Simulation summary

| formula | case | theory | remark | result |
|---|---|---|---|---|
| sulfur–titanium neutral-atom pair in isolation | lowest electronic state found, classical scattering, repulsive part of the potential, vs. center-of-mass energy | scalar-relativistic CCSD(T) | not checked against measurements | momentum-transfer cross section (at 100 eV) 3.21 Å²; momentum-transfer cross section (at 300 eV) 1.91 Å²; momentum-transfer cross section (at 1000 eV) 0.886 Å²; momentum-transfer cross section (at 3000 eV) 0.391 Å² |
| tin–lead neutral-atom pair in isolation | lowest electronic state found, classical scattering, repulsive part of the potential, vs. center-of-mass energy | scalar-relativistic CCSD(T) | not checked against measurements | momentum-transfer cross section (at 100 eV) 5.87 Å²; momentum-transfer cross section (at 300 eV) 3.93 Å² |
| an isolated pair of neutral Li and Cl atoms | lowest electronic state found, classical scattering by the repulsive part of the potential, by centre-of-mass energy | scalar-relativistic r²SCAN | not checked against measurements | momentum-transfer cross section (at 100 eV) 1.49 Å²; momentum-transfer cross section (at 300 eV) 0.693 Å²; momentum-transfer cross section (at 1000 eV) 0.260 Å²; momentum-transfer cross section (at 3000 eV) 0.0815 Å² |
| palladium–mercury neutral-atom pair in isolation | lowest electronic state found, classical scattering, repulsive part of the potential, vs. center-of-mass energy | scalar-relativistic Hartree-Fock | not checked against measurements | momentum-transfer cross section (at 100 eV) 5.73 Å²; momentum-transfer cross section (at 300 eV) 3.69 Å²; momentum-transfer cross section (at 1000 eV) 2.11 Å²; momentum-transfer cross section (at 3000 eV) 1.19 Å² |
| lanthanum–mercury neutral-atom pair in isolation | lowest electronic state found, classical scattering, repulsive part of the potential, vs. center-of-mass energy | scalar-relativistic MP2 | not checked against measurements | momentum-transfer cross section (at 100 eV) 6.02 Å²; momentum-transfer cross section (at 300 eV) 3.93 Å²; momentum-transfer cross section (at 1000 eV) 2.32 Å²; momentum-transfer cross section (at 3000 eV) 1.31 Å² |
| neon–zinc neutral-atom pair in isolation | lowest electronic state found, classical scattering, repulsive part of the potential, vs. center-of-mass energy | scalar-relativistic PBE0 | not checked against measurements | momentum-transfer cross section (at 100 eV) 2.67 Å²; momentum-transfer cross section (at 300 eV) 1.54 Å²; momentum-transfer cross section (at 1000 eV) 0.721 Å²; momentum-transfer cross section (at 3000 eV) 0.330 Å² |
| an isolated pair of neutral Ba and Pt atoms | lowest electronic state found, classical scattering by the repulsive part of the potential, by centre-of-mass energy | scalar-relativistic CCSD(T) | not checked against measurements; less sure, as one determinant describes the pair poorly | momentum-transfer cross section (at 1000 eV) 2.28 Å²; momentum-transfer cross section (at 3000 eV) 1.28 Å² |
| argon–bismuth neutral-atom pair in isolation | lowest electronic state found, classical scattering, repulsive part of the potential, vs. center-of-mass energy | scalar-relativistic ωB97M-V | not checked against measurements | momentum-transfer cross section (at 100 eV) 5.08 Å²; momentum-transfer cross section (at 300 eV) 3.04 Å²; momentum-transfer cross section (at 1000 eV) 1.59 Å²; momentum-transfer cross section (at 3000 eV) 0.811 Å² |